Computed values

r2SCAN run on PtNi2Si4 (R-3m), 3 GPa (remark: without LO-TO splitting) finished: highest phonon wavenumber at q = 0 (without LO–TO splitting) = 397 cm⁻¹
r²SCAN+D3(BJ)-ATM run on BaSrTe2 (R-3m), +3% [11-20] uniaxial strain (remark: without LO-TO splitting) finished: highest phonon wavenumber at q = 0 (without LO–TO splitting) = 133 cm⁻¹
PBEsol run on Co2HfGa (P4/mmm), (001) in-plane biaxial strain of -1.5% (remark: without LO-TO splitting) finished: highest phonon wavenumber at q = 0 (without LO–TO splitting) = 246 cm⁻¹
r2SCAN run on Ga5As3Sb2 (I-4m2) (remark: without LO-TO splitting) finished: highest phonon wavenumber at q = 0 (without LO–TO splitting) = 261 cm⁻¹